Compound & System & Theory & Remark & Result \\
\hline
rutile TiO2 & (110) film at +0.5% biaxial strain, space group Imma, the ideal rutile cell's axes a ≤ b, single domain at 0 K and fixed strain & DFT-LDA & the same calculation in r2SCAN+rVV10 missed its lab check; its symmetry isn't settled; undoped rutile TiO2 comes out much too soft & average static permittivity ⟨εs⟩ 348; out-of-plane ε(0) 171; static relative permittivity along the a axis 244; static dielectric tensor component εbb 244; static relative permittivity along the c axis 560 \\
gaseous Mo(iPrCp)H & name: hydrido(isopropylcyclopentadienyl)molybdenum & ωB97M-V//ωB97X-D3(BJ) & not checked against measurements; a ground state's spin is unsure & IE_v 6.41 eV; ionization energy (adiabatic) 6.06 eV; vertical electron affinity (VEA) 0.53 eV; EA_ad 0.83 eV; vertical detachment energy of the anion 1.02 eV \\
pair of neutral Ge and Pd atoms in vacuum & lowest electronic state found, head-on collision, by centre-of-mass energy & scalar-relativistic MP2 & not checked against measurements & minimum internuclear distance at a collision energy of 1 eV 1.703 Å; minimum internuclear distance at a collision energy of 3 eV 1.645 Å; minimum internuclear distance at a collision energy of 10 eV 1.514 Å; minimum internuclear distance at a collision energy of 30 eV 1.335 Å; minimum internuclear distance at a collision energy of 100 eV 1.100 Å; minimum internuclear distance at a collision energy of 300 eV 0.868 Å \\
amorphous In-Zn oxide (In:Zn = 1:1) & mean spectrum of 8 random O atoms, defect-free, quenched sample 3, 1 eV broadening, energy scale calibrated to ZnO's measured peak & r2SCAN with half a core hole & not checked against measurements; a learned potential made the glass & O K-edge absorption intensity at the top of peak 1 of 2 (as a cross section) 1.01 Mb; O K-edge XANES peak height (absolute cross section, 2nd of 2 peaks) 0.99 Mb \\